LDA predicts that the (0 1 0) face of NaC (disodium acetylide) (No. 71) (d_slab = 13.5 Å) has an ionisation energy of 5.29 eV.